Simulation summary

Calculations on gaseous PtH2 (name: platinum dihydride) with ωB97X-D3(BJ) yield a Hirshfeld charge on the Pt atom of 0.07 e and a Hirshfeld charge on each H atom of -0.03 e. With HSE06, we obtain for a dangling bond of O3≡Si• type near the SiO2/Si0.75Ge0.25(001) interface (Si0.75Ge0.25 strained to Si) (3.6 Å into the amorphous SiO2 from interface 2, total charge 0, reaction: Si• + HF → Si-F + H) (remark: one path at one site in one model; the released atom ends up bonded, not free; not checked against measurements) an energy of the initial state relative to the neutral dangling bond alone and HF in the gas of -0.32 eV, an energy of the transition state relative to the neutral dangling bond alone and HF in the gas of 0.77 eV and a reaction energy from separated reactants to separated products of -1.00 eV. With PBE0-D3(BJ)//ωB97X-D3(BJ), we obtain for the dissociation of SnF4 into SnF3 and F in the gas phase (remark: not checked against measurements) a bond dissociation energy at 0 K of 4.37 eV. With r2SCAN+rVV10, we obtain for Co(CO)3(NO) adsorbed on Si(100)-(2×1), with one H on each dimer atom (coverage 0.85 per nm², intact) (remark: at best metastable, as a reacted form is lower in r2SCAN+rVV10) a net Bader charge on the adsorbate of -0.04 e and a vacuum level shift on adsorption of -0.13 eV. Calculations on an O atom (bonded to 2 Ga and 1 Zn; 2.99 Å from the defect) at an O vacancy (charge 0; the missing O was bonded to 3 In and 1 Ga; nearest metals In at 1.6 Å, In at 2.2 Å, In at 2.5 Å, Ga at 2.6 Å and Zn at 3.4 Å) in amorphous InGaZnO4 of low density (4.75 g/cm³) with r2SCAN (remark: not checked against measurements; a learned potential made the glass; with the core hole its sign may differ) yield an initial-state O 1s binding-energy shift (relative to its element's mean in the defect-free film) of 0.10 eV and an initial-state O 1s binding-energy shift (relative to the same atom without the defect) of -0.06 eV. Calculations on a neutral F atom interacting with a neutral Br atom in vacuum (most stable electronic state found, E = 0 for the dissociated atoms) with scalar-relativistic CCSD(T) (remark: not checked against measurements) yield an interaction energy (1 Å apart) of 40.70 eV, an interaction energy (1.1 Å apart) of 21.80 eV, an interaction energy (1.2 Å apart) of 10.82 eV, an interaction energy (1.3 Å apart) of 4.456 eV, an interaction energy (1.4 Å apart) of 0.821 eV and an interaction energy (1.5 Å apart) of -1.178 eV. With transition-state theory on r2SCAN+rVV10, we obtain for the reaction O-H* + Ru(tmm)(CO)3 → O-Ru(CO)3(tmm·H)* (Ru(tmm)(CO)3 = tricarbonyl(trimethylenemethane)ruthenium) at a full inhibitor layer of butylphosphonic acid (bound by BuPO3H2 + OH* → PC4H10O3* + H2O; 3.3 per nm²) on amorphous HfO2 with 6.7 OH per nm² (1.19 nm² cell, gas at 10 Pa) (remark: not checked against measurements; a higher saddle may lie on the way; from a constrained structure, not a true saddle; one patch of a glass that a learned potential made; with estimated vibrations) a log10 of the prefactor of the reaction from the adsorbed state in s⁻¹ (250 °C) of 11.9 and a log10 of the rate constant of the reaction from the adsorbed state in s⁻¹ (250 °C) of -13.0. Calculations on a Zn atom (bonded to 4 O; 3.80 Å from the defect) at an O vacancy (charge 0; the missing O was bonded to 1 In and 3 Zn; nearest metals In at 1.6 Å, Zn at 1.8 Å, Zn at 2.3 Å, Zn at 2.4 Å and Ga at 3.6 Å) in amorphous In-Ga-Zn oxide (In:Ga:Zn = 1:1:2) with r2SCAN (remark: not checked against measurements; a learned potential made the glass; with the core hole its sign may differ) yield an initial-state Zn 1s binding-energy shift (relative to its element's mean in the defect-free film) of 0.08 eV and an initial-state Zn 1s binding-energy shift (relative to the same atom without the defect) of 0.14 eV. Experiment gives NiSi (Pnma) a work function of 4.7 eV. With r2SCAN+rVV10//rev-vdW-DF2, we obtain for the (011) face of nickel monosilicide (NiSi) in Pnma (outer planes as cut: Ni2/Ni2/Si2/Si2 at depths of 0.0/0.4/1.1/2.1 Å, axes: 5.2 × 3.4 × 5.6 Å) (remark: not checked against measurements) a work function of 4.61 eV. Calculations on an isolated pair of neutral V and Bi atoms (lowest electronic state found, head-on collision, by centre-of-mass energy) with scalar-relativistic r2SCAN (remark: not checked against measurements) yield a distance of closest approach (at 1000 eV) of 0.657 Å and a distance of closest approach (at 3000 eV) of 0.4707 Å. With r2SCAN, we obtain for a Zn atom (bonded to 4 O at 1.88 to 2.10 Å) in amorphous In-Ga-Zn oxide (In:Ga:Zn = 3:1:2) (defect-free, quenched sample 6) (remark: such values missed their lab check; a learned potential made the glass) a quadrupole coupling C_Q of ⁶⁷Zn of -21.0 MHz and a field-gradient asymmetry η of 0.62. With scalar-relativistic ωB97M-V, we obtain for a neutral As atom interacting with a neutral Ag atom in vacuum (lowest-lying state found, central collision (b = 0), energy in the centre-of-mass frame) (remark: not checked against measurements) a distance of closest approach (at 1000 eV) of 0.639 Å and a distance of closest approach (at 3000 eV) of 0.460 Å. With r2SCAN with semicore states, we obtain for an O atom (bonded to 4 Zn at 1.93 to 2.07 Å) in amorphous InZnO_x (In/Zn = 1/5) (quenched, defect-free, sample ID 2) (remark: such values missed their lab check; a learned potential made the glass) a quadrupole coupling C_Q of ¹⁷O of -1.39 MHz. Calculations on Au/1H-MoS2 free-standing monolayer with a four-S vacancy cluster made of two adjacent empty columns (one Au atom) (adatom at its adsorption site, supercell with 77 sheet atoms) with r2SCAN+rVV10 yield a highest filled level relative to the vacuum (on the atom's side) of -5.51 eV and a lowest empty level relative to the vacuum (on the atom's side) of -4.99 eV. With PBE0-D3(BJ)//ωB97X-D3(BJ), we obtain for the electron-attachment-induced fragmentation of vapor-phase ReO2F3 into ReO2F2⁻ and neutral F (remark: not checked against measurements) a thermochemical threshold energy at 0 K of 1.50 eV. With one-shot HSE06 on r2SCAN+rVV10 orbitals and geometries, we obtain for a free-standing (111) slab of polar orthorhombic (Pca21) ZrO2 with 5 cation layers (polar c axis, coverage of 1 H2O per 46 Å² on each face) (remark: not checked against measurements; it may have no barrier to the lower form; sensitive to the arrangement of H; only metastable) a change in ionisation energy from the bare film (from the bulk band edge, mean of both faces) of -0.21 eV. With rev-vdW-DF2, we obtain for subsurface interstitial F under the Ru(0001) surface (1.7 F atoms/nm², most stable site 2.15 to 4.3 Å deep) a height of F above the clean surface's top atoms of -3.42 Å, a distance from F to the nearest Ru of 1.97 Å and a Bader charge of F of -0.67 e. With transition-state theory on r2SCAN+rVV10, we obtain for trimethylaluminium adsorbed on a-Si3N4 with 4.3 NH2/nm² and 4.3 NH/nm² (cell footprint 1.16 nm², gas pressure set to 10 Pa) (remark: not checked against measurements; one patch of a glass that a learned potential made; the slab has a lower form) a log10 of the equilibrium fractional coverage by the intact molecule, ignoring reactions (250 °C) of -0.2. Calculations on the jump of one solute Mg atom into a neighboring Ag vacancy in Ag in Fm-3m (2.9 Å jump with fractional vector 0, 0.5, 0.5) with LAK + a wind-force scattering model (remark: the same calculation in r2SCAN missed its lab check) yield an electron-wind coefficient K, the wind's effective charge times the resistivity (negative if pushed along the electron flow) (current along the jump) of -104 μΩ cm. With LDA on r2SCAN+rVV10 geometries, we obtain for Si_Al at the 180° (10-10) domain wall in wurtzite AlN (zigzag IDB*, +4% biaxial strain perpendicular to c, q = +1, 94 Å² of wall per defect, moving wall constrained to stay flat) (remark: not checked against measurements) a barrier for the same area of wall without the defect of 1.817 eV. With rev-vdW-DF2, we obtain for *IrH(PF3) → *Ir(PF3) + *H over Ir(111) (remark: this method missed its lab check) an activation barrier from the adsorbed reactant of 0.31 eV. Calculations on slip by 1/2[1-10] on (111) in AlSb in F-43m (in the shuffle set, under 2% compressive biaxial strain in the plane) with LDA on r2SCAN geometries (remark: not checked against measurements) yield a unstable stacking fault energy (also relaxed sideways) of 690 mJ/m². With r2SCAN, we obtain for bromine substituting for oxygen in alpha-alumina (total spin moment of 0 μB in the +1 charge state and 1 μB in the 0 charge state) (remark: one charge is never the lowest (negative U); one charge would lose its carrier to a band; such energies were too low in their lab check) a vertical photoionization energy (electron release from charge 0) of 3.06 eV and a vertical emission energy if radiative (hole capture at charge 0) of 4.09 eV. With r2SCAN+rVV10//rev-vdW-DF2, we obtain for the reaction Mo(CH2CHCH2)(Cp)* → Mo(CH2CHCH2)* + (Cp)* on Mo(321) (remark: this method puts whole depositions too far uphill) a reaction energy (each species adsorbed separately) of -0.28 eV.